DFT results

## Sn$_3$SiS$_4$Se$_4$ (P2/m)
rev-vdW-DF2 results
electron effective mass: 0.34 electron masses

## MgAl2O4 spinel (Fd-3m), +1.5% uniaxial strain along [111]
PBEsol results
calculated smallest direct gap: 5.086 eV

## CsRbAgBi (P21/m)
PBEsol results
remark: doubtful
hole mass (harmonic mean over directions): 2.590 m_e

## MoPtAl (Cmmm)
PBEsol results
elastic Debye temperature: 306.0 K

## AsH4Br (P4/nmm)
HSE06+D3 results
calculated band gap: 5.03 eV

## Au$_3$PSe$_4$ (I$\bar{4}$2m)
vdW-DF results
remark: without LO-TO splitting
highest zone-center phonon: 285 cm⁻¹

## Ti$_3$Co$_2$Si$_3$ (Cmcm), uniaxially strained by -1.2% along [010]
PET-OMat-S (machine-learned potential) results
volume: 13.6 Å³ per atom

## Sc$_5$IrIn$_4$ (P4/mmm), -1% equibiaxial strain in (001)
SCAN+rVV10 results
density of states within about 0.2 eV of the Fermi level: 0.816 states/eV per atom